Calculated properties

r2SCAN+rVV10 gives Sc$_2$(CN$_2$)$_3$ (space group R$\bar{3}$c) a crystallographic density D$_x$ of 2.38 g/cm3, a ΔE vs. competing phases of -56 meV per atom and an E$_{coh}$ per atom of 6.38 eV per atom.
r2SCAN+rVV10 gives a (310)-oriented Ga$_3$AlSb$_4$ surface (space group P$\bar{4}$3m) a surface energy γ of 0.78 J/m².